Simulation summary

[HLE16] Sr2ZnO2I2 [No. 12]: orientationally averaged effective hole mass (harmonic average) = 1.552 m₀
[PBEsol0] Pb2CdSe3 [No. 164]: calculated bandgap energy = 1.3 eV
[HSE06] HfTa3Ga4Sb4 [No. 107]: calculated bandgap energy = 0.0 eV
[SCAN] PtCuZn [No. 107]: cell volume per atom = 13 Å³/atom
[HSE06] Cs2Al2P2S [C2/m], -2% biaxial strain in the (001) plane: lowest zone-center optical phonon frequency (negative if imaginary) = 49.23 1/cm
[PET-OMat-S (machine-learned potential)] antifluorite dimagnesium carbide: lowest zone-center optical phonon frequency (negative if imaginary) = 362.4 1/cm
[PET-MAD-S 1.6 (machine-learned potential)] AgAuSn [No. 107]: formation energy from the elements = 0.0 eV atom⁻¹
[PBEsol] InCuSb [No. 216], in the AgCuSb lattice: electron-phonon coupling constant λ = 0.361, electron MFP at 300 K = 14.18 nm